Computed values

monoclinic gallium lutetium scandium oxide (Ga₂LuScO₆) (space group Cm)
functional: WC
remark: doubtful: it includes the strain energy of another functional's geometry
formation energy referenced to the Cm phases of GaLuO₃ and GaScO₃: -12.74 meV/atom